Formula	Functional	Remark	Energy change on moving the defect from bulk RhAl to the boundary (negative if energetically favourable) [eV]
in-plane migration of the B interstitial along the Σ3 (111)[1-10] symmetric tilt boundary of CsCl-structure RhAl	r2SCAN	not checked against measurements	-3.25